Calculated properties

amorphous Ta₂O₅ with 4.7 OH/nm², reaction MoCl5 → MoCl4* + Cl* at a full inhibitor layer of acetylacetone (enol) (bound by Hacac + OH* → C5H7O2* + H2O; 3.1 per nm²), 1.27 nm² supercell | r2SCAN+rVV10 (remark: not checked against measurements; from a constrained structure, not a true saddle; one patch of a glass that a learned potential made; other bonds change too; the slab has a lower form) | transition-state energy (relative to the separated reactants): -0.53 eV | activation barrier (from the adsorbed state): 0.56 eV